First-principles data

According to GGA-PBE, Ru$_2$Pt$_2$NiAl$_5$ (P4mm) has a lattice constant a of 3.076 Å, a lattice constant c of 14.53 Å, a density of 9.494 g/cm³, a mean distance to the nearest neighbour of 2.573 Å and a shortest distance between two atoms of 2.513 Å.
According to PET-OMat-S (machine-learned potential), Mg2Pt2TiMnO8 (C2/m) has a volume of 13 Å³/atom.
At the GGA-PBEsol level, the orthorhombic strontium zirconium trioxide (001) surface (Pnma) (8.6 Å film) shows an electron affinity of 2.3 eV.
At the GGA-PBEsol level, the (010) surface of Y3Ru (Pnma) (4.5 Å film) shows a mean distance to the nearest neighbour of 2.697 Å, a distance between the film's outermost nuclei of 3.453 Å and a shortest distance between two atoms of 2.673 Å.
According to r²SCAN, a neutral O monovacancy (site 1 of 4) in Ti$_2$GeSiO$_8$ (C2) (24-atom cell) has a mean outward shift of the defect site's first shell of neighbours of -0.283 Å and a largest shift of a host atom of 0.737 Å.
According to rev-vdW-DF2, a sheet of Cr3CoS4Br4 (Amm2) (1 layer) has a mean distance to the nearest neighbour of 2.368 Å, a height between the outermost atoms of 5.605 Å, a lattice constant a of 4.631 Å and a lattice constant b of 6.936 Å.
At the GGA-PBE level, a neutral O monovacancy (site 3 of 3) in HfSn$_3$O$_8$ (C2/m) (36-atom cell, from the pure elements) (remark: doubtful: it includes the strain energy of another functional's geometry) shows a defect formation energy of 3.6 eV.
In the lab, undoped NiF2 (P42/mnm) shows a band gap of 9.0 eV. At the SCAN level, a neutral Ni vacancy in rutile NiF2 (P42/mnm) (24-atom cell) shows a calculated widest gap near the Fermi level of 2.719 eV and a calculated gap between filled and empty levels of 0.000 eV.